First-principles data

amorphous HfO2 surface bearing 6.7 OH groups per nm², reaction O-H* + MoO2Cl2 → O-MoO2Cl* + HCl at a full inhibitor layer of 3-hexyne (bound by hexyne + H* → C6H11*; 2.5 per nm²), 1.19 nm² surface unit cell, gas-phase pressure of 10 Pa by transition-state theory on HSE06-D3(BJ)//r²SCAN+rVV10 (remark: not checked against measurements; an unconfirmed saddle; one patch of a glass that a learned potential made; with estimated vibrations) → log10 of the net rate per site in s⁻¹, ignoring competing reactions (250 °C) -2.9, log10 of the net rate per site in s⁻¹, ignoring competing reactions (400 °C) -2.4, log10 of the net rate per site in s⁻¹, ignoring competing reactions (550 °C) -2.1
amorphous Si3N4 with 4.3 NH2 and 4.3 NH per 100 Å² of surface, reaction [C5H7O2]* + Mo(cht)(CO)3 → [C5H7O2]Mo(cht)(CO)2* + CO (Mo(cht)(CO)3 = tricarbonyl(cycloheptatriene)molybdenum) at a full inhibitor layer of acetylacetone (enol) (bound by Hacac + NH2* → C5H7O2* + NH3; 3.4 per nm²), less one molecule per cell,, 1.16 nm² surface unit cell, gas-phase pressure of 10 Pa by transition-state theory on r²SCAN+rVV10 (remark: not checked against measurements; an unconfirmed saddle; its edge-sharing tetrahedra may be unusually reactive; one patch of a glass that a learned potential made; the slab has a lower form; with estimated vibrations) → log10 of the net rate per site in s⁻¹, ignoring competing reactions (150 °C) -10.0, log10 of the net rate per site in s⁻¹, ignoring competing reactions (250 °C) -8.2, log10 of the net rate per site in s⁻¹, ignoring competing reactions (350 °C) -7.0
hydroxylated m-ZrO2(-111) surface (4.5 bridging OH/nm²), reaction O-H* + MoOCl4 → O-MoOCl3* + HCl, 1.33 nm² surface unit cell, gas-phase pressure of 10 Pa by transition-state theory on r²SCAN+rVV10 (remark: this method missed its lab check on sticking probabilities; a lower path may exist; includes a rearrangement of the surface; the adsorbed product is no minimum) → log10 of the net rate per site in s⁻¹, ignoring competing reactions (150 °C) 4.2, log10 of the net rate per site in s⁻¹, ignoring competing reactions (250 °C) 4.2, log10 of the net rate per site in s⁻¹, ignoring competing reactions (350 °C) 4.1, log10 of the net rate per site in s⁻¹, ignoring competing reactions (450 °C) 4.1
clean ruthenium (0001) surface, reaction Ta(NtBu)(NMe2)3 → Ta(NtBu)(NMe2)2* + NMe2* (Ta(NtBu)(NMe2)3 = (tert-butylimido)tris(dimethylamido)tantalum) at a full inhibitor layer of aniline (bound by aniline → C6H6N* + ½ H2; 1.9 per nm²), less one molecule per cell,, 1.57 nm² surface unit cell, gas-phase pressure of 10 Pa by transition-state theory on r²SCAN+rVV10 (remark: not checked against measurements; the product can fall back, so it assumes a further step that takes 1 s; with estimated vibrations) → log10 of the net rate per site in s⁻¹, ignoring competing reactions (150 °C) -9.6, log10 of the net rate per site in s⁻¹, ignoring competing reactions (250 °C) -7.6, log10 of the net rate per site in s⁻¹, ignoring competing reactions (350 °C) -6.2
amorphous SiO2 surface bearing 4.1 OH groups per nm², reaction O-H* + ZrCl4 → O-ZrCl3* + HCl at a full inhibitor layer of (dimethylamino)trimethylsilane (bound by SiMe3(NMe2) + H* → SiC3H9* + C2H7N; 2.8 per nm²), less one molecule per cell,, 1.45 nm² surface unit cell, gas-phase pressure of 10 Pa by transition-state theory on rev-vdW-DF2//r²SCAN+rVV10 (remark: not checked against measurements; one patch of a glass that a learned potential made; the slab has a lower form; with estimated vibrations) → log10 of the net rate per site in s⁻¹, ignoring competing reactions (150 °C) 1.5, log10 of the net rate per site in s⁻¹, ignoring competing reactions (250 °C) 1.2, log10 of the net rate per site in s⁻¹, ignoring competing reactions (350 °C) 0.9
a-Al2O3 with chemisorbed Ru(CO)3(tmm·H) (OH: 7.2 nm⁻², bound through O, formed from Ru(tmm)(CO)3 + O-H*), reaction Ru(CO)3(tmm·H)* + H2 → RuH(CO)3* + tmm·H2, 1.11 nm² surface unit cell, gas-phase pressure of 10 Pa by transition-state theory on rev-vdW-DF2//r²SCAN+rVV10 (remark: not checked against measurements; one patch of a glass that a learned potential made; the precursor's own reaction is doubtful; the slab has a lower form) → log10 of the net rate per site in s⁻¹, ignoring competing reactions (150 °C) -12.2, log10 of the net rate per site in s⁻¹, ignoring competing reactions (250 °C) -9.2, log10 of the net rate per site in s⁻¹, ignoring competing reactions (350 °C) -7.2, log10 of the net rate per site in s⁻¹, ignoring competing reactions (450 °C) -5.8
clean copper (111) surface, reaction OctPO3H2 → C8H18O3P* + H* (by C-H scission; OctPO3H2 = octylphosphonic acid), 1.48 nm² surface unit cell, gas-phase pressure of 10 Pa by transition-state theory on rev-vdW-DF2//r²SCAN+rVV10 (remark: this method missed its lab check on sticking probabilities; assumes that the H is carried off; crowded by its periodic images; with estimated vibrations) → log10 of the net rate per site in s⁻¹, ignoring competing reactions (150 °C) -4.7, log10 of the net rate per site in s⁻¹, ignoring competing reactions (250 °C) -3.6, log10 of the net rate per site in s⁻¹, ignoring competing reactions (350 °C) -3.4, log10 of the net rate per site in s⁻¹, ignoring competing reactions (450 °C) -3.3
bare TiN(100), reaction Ru(EtCp)(dmpd) → C14H19Ru* + H* (by C-H scission, with the H going to the surface's N; Ru(EtCp)(dmpd) = (2,4-dimethylpentadienyl)(ethylcyclopentadienyl)ruthenium), 1.16 nm² cell, gas at 10 Pa by transition-state theory on rev-vdW-DF2//r²SCAN+rVV10 (remark: this method missed its lab check on sticking probabilities; the product can fall back, so it assumes a further step that takes 1 s; with estimated vibrations) → log10 of the net rate per site in s⁻¹, ignoring competing reactions (150 °C) -12.6, log10 of the net rate per site in s⁻¹, ignoring competing reactions (250 °C) -12.8, log10 of the net rate per site in s⁻¹, ignoring competing reactions (350 °C) -13.0, log10 of the net rate per site in s⁻¹, ignoring competing reactions (450 °C) -13.0
clean molybdenum (110) surface, reaction MoCl5 → MoCl4* + Cl* at a full inhibitor layer of hexafluoroacetylacetone (enol) (bound by Hhfac → C5HO2F6* + ½ H2; 2.6 per nm²), less one molecule per cell,, 1.54 nm² surface unit cell, gas-phase pressure of 10 Pa by transition-state theory on r²SCAN+rVV10 (remark: not checked against measurements; an upper limit; other bonds change too; with estimated vibrations) → log10 of the net rate per site in s⁻¹, ignoring competing reactions (250 °C) 4.1, log10 of the net rate per site in s⁻¹, ignoring competing reactions (400 °C) 4.1, log10 of the net rate per site in s⁻¹, ignoring competing reactions (550 °C) 4.0
bare W(110), reaction C2H3O2* → C2H3O* + O* at a full inhibitor layer of acetic acid (bound by AcOH → C2H3O2* + ½ H2; 7.4 per nm²), 1.48 nm² cell by transition-state theory on rev-vdW-DF2//r²SCAN+rVV10 (remark: r2SCAN+rVV10 missed its lab check on layers' densities and losses; faster ways of decomposing weren't searched; the loss may only thin the layer; the product can fall back, so it assumes a further step that takes 1 s; the products may lie far above their lowest places) → log10 of the net rate per site in s⁻¹, ignoring competing reactions (150 °C) -23.1, log10 of the net rate per site in s⁻¹, ignoring competing reactions (250 °C) -18.7, log10 of the net rate per site in s⁻¹, ignoring competing reactions (350 °C) -15.7, log10 of the net rate per site in s⁻¹, ignoring competing reactions (450 °C) -13.5
amorphous TiO2 surface bearing 4.1 OH groups per nm², reaction [C4H10O3P]H* + HfCl4 → [C4H10O3P]HfCl3* + HCl at a full inhibitor layer of butylphosphonic acid (bound by BuPO3H2 + OH* → PC4H10O3* + H2O; 3.4 per nm²), less one molecule per cell,, 1.46 nm² surface unit cell, gas-phase pressure of 10 Pa by transition-state theory on r²SCAN+rVV10 (remark: not checked against measurements; an unconfirmed saddle; one patch of a glass that a learned potential made; the reference layer relaxed to a lower form; the separated products may be too high; with estimated vibrations) → log10 of the net rate per site in s⁻¹, ignoring competing reactions (150 °C) 4.0, log10 of the net rate per site in s⁻¹, ignoring competing reactions (250 °C) 4.1, log10 of the net rate per site in s⁻¹, ignoring competing reactions (350 °C) 4.0